low-cristobalite SiO<sub>2</sub>(101) carrying 4.9 single (Q³) SiOH groups per 100 Å², reaction O-Zr(NMe2)2(OH)* + H2O → O-Zr(NMe2)(OH)2* + HNMe2 (co-reactant's ligand exchange; following O-H* + Zr(NMe2)4 → O-Zr(NMe2)3* + HNMe2 and then O-Zr(NMe2)3* + H2O → O-Zr(NMe2)2(OH)* + HNMe2; the grafted Zr is bonded to one O and one OH of the surface), in-plane supercell area of 1.63 nm²; r2SCAN+rVV10 (remark: this method missed its lab check on barriers; a barrierless path may exist; a lower path may exist); energy barrier relative to the adsorbed reactants 0.40 eV; energy of the activated complex with the isolated reactants taken as zero -0.45 eV; backward activation energy from the adsorbed product complex 0.89 eV; overall barrier for reaction and desorption, taken as the largest uphill energy difference from any earlier to any later state 0.96 eV
monoclinic hafnia in P2<sub>1</sub>/c, No. 14, tin–titanium complex (Sn<sub>Hf</sub>–Ti<sub>Hf</sub>), charge 0, atom: O with 1 Sn at 2.02 Å, 1 Hf at 2.04 Å and 1 Ti at 2.05 Å, 2.0 Å from the defect; HSE06 ΔSCF on r2SCAN geometries (remark: such values missed their lab check); O 1s binding energy shift with respect to the corresponding site in the pristine bulk 0.08 eV; O 1s core-level binding energy shift relative to the average over O sites in the perfect crystal -0.18 eV